DFT results

| Crystal | Space group | Method | Remark | ΔE_mix vs. Cm Si₆CSn₅ and Cm Si₆CGe₅ [meV/atom] |
|---|---|---|---|---|
| Si₆CSn₂Ge₃ | Cm | r2SCAN | doubtful: it includes the strain energy of another functional's geometry | 33.44 |